1. ZrNi3S3 (No. 148): DFT (r2SCAN) electronic DOS at the Fermi energy 0.23 per eV per atom
2. Al2Zn4Ba3 (No. 12): DFT (r2SCAN) electronic DOS at the Fermi energy 0.60 per eV per atom